{"formula": "tetragonal Ni6InBi", "sg": "P4/mmm", "xc": "DFT (r2SCAN)", "L* (CIELAB colour)": 83, "CIELAB red-green coordinate a*": 1, "CIE 1976 b* coordinate": 11, "CIELAB chroma C*": 11}
{"formula": "Fe5Al3", "sg": "Cmmm", "xc": "DFT (r2SCAN)", "L* (CIELAB colour)": 77, "CIELAB red-green coordinate a*": -4, "CIE 1976 b* coordinate": -1, "CIELAB chroma C*": 4}
{"formula": "rhombohedral Mg4Au2Ga", "sg": "R-3m", "xc": "DFT (r2SCAN)", "L* (CIELAB colour)": 93, "CIELAB red-green coordinate a*": -1, "CIE 1976 b* coordinate": 0.00, "CIELAB chroma C*": 1}
{"formula": "orthorhombic Mg5Pd6Bi", "sg": "Cmmm", "xc": "DFT (r2SCAN)", "L* (CIELAB colour)": 80, "CIELAB red-green coordinate a*": 0.00, "CIE 1976 b* coordinate": 9, "CIELAB chroma C*": 9}
{"formula": "hexagonal CaMn6Ge6", "sg": "P6/mmm", "xc": "DFT (r2SCAN)", "L* (CIELAB colour)": 77, "CIELAB red-green coordinate a*": 2, "CIE 1976 b* coordinate": 4, "CIELAB chroma C*": 4}
{"formula": "hexagonal CaAg6Ga4", "sg": "P-6m2", "xc": "DFT (r2SCAN)", "L* (CIELAB colour)": 88, "CIELAB red-green coordinate a*": -2, "CIE 1976 b* coordinate": 9, "CIELAB chroma C*": 9}
{"formula": "tetragonal YCo2GeP", "sg": "I4mm", "xc": "DFT (r2SCAN)", "L* (CIELAB colour)": 69, "CIELAB red-green coordinate a*": 2, "CIE 1976 b* coordinate": 0.00, "CIELAB chroma C*": 2}
{"formula": "monoclinic ordered Hf2.5Zr0.5N2", "sg": "C2/m", "xc": "DFT (r2SCAN)", "L* (CIELAB colour)": 79, "CIELAB red-green coordinate a*": 1, "CIE 1976 b* coordinate": 3, "CIELAB chroma C*": 3}